DFT results

vdW-DF2 gives SiH2I2(ads) on clean Ti(0001) (coverage 0.84 per nm², reacted: split into SiH (on Ti), H (on Ti) and 2 × I (on Ti), 1 Si-H and 2 I-Si bonds opened) (remark: the same calculation in r2SCAN+rVV10 missed its lab check) a reaction energy for chemisorption from the gas, with reaction at the surface (negative = exothermic) of -5.78 eV.
HSE06-D3//r2SCAN+rVV10 predicts that NF3 on the bare (0001) facet of hexagonal La2O3 (coverage 0.83 per nm², reacted: split into NO (with O from the surface, on La and O) and 3 × F (on La), 3 F-N bonds opened) (remark: not checked against measurements; other products may be lower) has a reaction energy for chemisorption from the gas, with reaction at the surface (negative = exothermic) of -6.74 eV.
r2SCAN+rVV10 gives AlEt3 adsorbed on bare bixbyite In2O3(111) (coverage 0.56 per nm², reacted: split into AlC4H10 (on O) and C2H5 (on O), 1 Al-C bond opened) (remark: not checked against measurements; electrons probably enter the slab's conduction band, so it's sensitive to the cell and method; counts from the monomer, though the vapour can be largely dimers; other products may be lower) a reaction energy for chemisorption from the gas, with reaction at the surface (negative = exothermic) of -3.41 eV.
ωB97M-V//r2SCAN+rVV10 predicts that SiHCl3 adsorbed on bare β-Si3N4(0001) (coverage 0.67 per nm², reacted: split into SiHCl2 (on N and Si) and Cl (on Si), 1 Si-Cl bond opened) (remark: not checked against measurements; the surface is metastable, as it has a lower form; other products may be lower) has a reaction energy for chemisorption from the gas, with reaction at the surface (negative = exothermic) of -4.09 eV.
rev-vdW-DF2//r2SCAN+rVV10 gives hexafluoroacetylacetone (enol) adsorbed on Si(100)-(2×1), with one F on each dimer atom (coverage 0.85 per nm², reacted: 1 of its O on 1 Si, 1 of its C on 1 Si, inserted into a surface bond, and in the adsorbate 1 O-H bond opened and 1 O-H bond formed, and in the surface 1 Si-Si bond opened) (remark: not checked against measurements; other products may be lower) a reaction energy for chemisorption from the gas, with reaction at the surface (negative = exothermic) of -1.19 eV.
RPBE-D3//r2SCAN+rVV10 predicts that Zr(NMe2)4 adsorbed on fluorinated rutile SnO2(110), with 4.7 terminal F and 4.7 bridging F per nm² (coverage 0.78 per nm², reacted: its Zr on 2 F, rearranged, and in the adsorbate 1 N-N bond formed) (remark: not checked against measurements; electrons probably enter the slab's conduction band, so it's sensitive to the cell and method; depends on the slab's thickness; other products may be lower) has a reaction energy for chemisorption from the gas, with reaction at the surface (negative = exothermic) of -3.68 eV.
HSE06-D3//r2SCAN+rVV10 predicts that Hf(NEtMe)4 adsorbed on hydroxylated monoclinic HfO2(-111), with 2.3 terminal OH, 2.3 bridging OH and 2.3 H2O per nm² (coverage 0.76 per nm², reacted: HfC12H33N4 (with H from the surface, on Hf and O)) (remark: not checked against measurements; other products may be lower) has a reaction energy for chemisorption from the gas, with reaction at the surface (negative = exothermic) of -2.68 eV.
HSE06-D3//r2SCAN+rVV10 predicts that bare Ge(111)-(2×2) with adatoms and rest atoms, with adsorbed CF2 (coverage 0.60 per nm², reacted: its C on 2 Ge, inserted into a surface bond, and in the surface 1 Ge-Ge bond opened) (remark: the same calculation in r2SCAN+rVV10 missed its lab check; other products may be lower) has a reaction energy for chemisorption from the gas, with reaction at the surface (negative = exothermic) of -2.24 eV.